- La2Ag2O5 [#12]: GGA-PBEsol average volume per atom 14.8 A^3/atom
- Hf4Ta3MoGe4 [Pm]: GGA-PBEsol density of states within about 0.4 eV of the Fermi energy 0.404 states/eV per atom, mixing energy relative to HfMoGe and HfTaGe in the Pnma structure -21.46 meV/atom
- MgRh4Zn2Ge [#123]: BEEF-vdW calculated E_gap 0.00 eV
- ordered Sn0.5Ge0.25Si0.25 [#11], (001) slab, H-terminated 7.0 Å slab: HSE VBM depth below vacuum 5.00 eV
- In6AlP5Sb2 [#160], V_In⁰ (site 1 of 6), 42-atom simulation cell: GGA-PBEsol calculated HOMO-LUMO gap 0.000 eV
- Pb2SeTe [Pmn21], (100) surface, 11.1 Å film: HSEsol VBM depth below vacuum 4.96 eV
- Ti3Ir2NiAl3 [#189], V_Ti⁰, relative to the pure elements, supercell of 27 atoms: GGA-PBEsol defect formation energy 3.38 eV
- NaLiO2 [Cm]: PBEsol+D3 average volume per atom 10.1 A^3/atom
- Ni3ZnC [#221], Li_Zn, 1 in every 8 substituted: r²SCAN density of states within about 0.4 eV of the Fermi energy 0.584 states/eV per atom
- body-centered cubic elemental sodium: DFT-LDA (remark: doubtful) density of states within about 0.4 eV of the Fermi energy 0.518 states/eV per atom
- ordered CaGa0.5Al0.5 [#63], Zn_Al, 1 in every 8 substituted: HSE (remark: doubtful: it includes the strain energy of another functional's geometry) energy of substitution 0.09 eV
- Sc5SnTe5 [#12], (100) slab, 12.2 Å thin film: r²SCAN+SOC (remark: doubtful: it includes the strain energy of another functional's geometry) γ_surf 1.01 J/m2
- HfCrFeAl [#216], (110) slab, 6.5 Å thin film: r²SCAN (remark: doubtful: the cell isn't fully relaxed) γ_surf 2.30 J/m2
- Lu3HfN4 [#65]: r²SCAN unit cell dimension a 6.624 angstrom, unit-cell parameter b 9.338 angstrom, c-axis length 3.301 angstrom, volumetric mass density 12.35 g cm⁻³, average nearest-neighbor distance ⟨d_NN⟩ 2.304 angstrom, average bond length from Lu to its 6 closest atoms 2.358 angstrom
- YInGaN3 [#4]: HSE calculated E_gap 2.81 eV
- Lu6RuO12 [#148], F_i⁰, relative to the pure elements, supercell of 38 atoms: HSE (remark: doubtful: it includes the strain energy of another functional's geometry) defect formation energy -2.97 eV
- Y3CuSiS7 [P63], Cl substituting for S (site 1 of 3), 1 in 28: r²SCAN energy of substitution 1.29 eV
- CoNiCu [#99]: MACE-MPA-0 (machine-learned potential) Hill-averaged shear modulus G_H 82.02 GPa, VRH Young's modulus 214.0 GPa, C11 311.5 GPa, C12 81.12 GPa, C13 147.0 GPa, C33 272.9 GPa
- scheelite-type LiBiF4, O_F, 1 in every 16 substituted: r²SCAN total magnetization of the cell 1 μB, maximum local spin moment 0.419 μB
- ScPd5Ag2, (100) slab, ~8 Å thick ({110} of the parent tetragonal lattice), outermost Ag replaced by Cu: HSE12 calculated E_gap 0.00 eV
- Mg3Pd [#194], (11-20) slab, 6.9 Å thin film: SCAN+rVV10 vacuum work function 4.00 eV
- SnAu, (110) slab, about 15 Å thick, with aluminum in place of the outermost tin: DFT-LDA (remark: doubtful) vacuum work function 4.85 eV
- rubidium hydrogen sulfide (RbHS) [#11]: HSE12s calculated direct gap E_g,dir 4.222 eV
- NbCu2Ga [#123]: GGA-PBEsol average volume per atom 13.7 A^3/atom